Computed values

When the Xe + Re system (two neutral atoms in free space) (lowest-lying state found, measured from the free-atom dissociation limit) is calculated with scalar-relativistic r²SCAN (remark: not checked against measurements; lacks spin-orbit coupling, which matters here), the V(r = 1.2 Å) is 141.5 eV, the V(r = 1.3 Å) is 95.06 eV, the V(r = 1.4 Å) is 64.06 eV, the V(r = 1.5 Å) is 42.96 eV, the V(r = 1.6 Å) is 28.98 eV and the V(r = 1.8 Å) is 13.44 eV.

We ran ωB97M-V//ωB97X-D3(BJ) on gaseous MoO2Cl(NEt2) (name: chloro(diethylamido)dioxomolybdenum) (remark: not checked against measurements; the ion is at best metastable) and found that its adiabatic IP is 8.81 eV.

We ran CCSD(T)//ωB97X-D3(BJ) on the gas-phase dissociative electron attachment e⁻ + Zn(allyl)Cl → Zn(allyl) + Cl⁻ (remark: not checked against measurements) and found that its 0 K thermochemical threshold energy is 1.10 eV.

We ran GGA-PBEsol on an anatase cell of 8 TiO2 units in which scandium replaces 2 of the titanium atoms and chlorine replaces 2 of the oxygen atoms (lowest in energy of the arrangements tried, cell shape and volume relaxed, space group P1, parent anatase cell axes with a ≤ b) (remark: the same calculation in r2SCAN+rVV10 missed its lab check) and found that its frequency of the soft mode polarized along a is 270 cm^-1, its b-axis soft-mode frequency is 140 cm^-1, its c-axis soft-mode frequency is 315 cm^-1, its soft-mode share of the a-axis lattice permittivity is 0.41, its soft-mode fraction of the ionic dielectric tensor component ε_ion,bb is 0.33 and its Δε_soft/ε_ion along c is 0.19.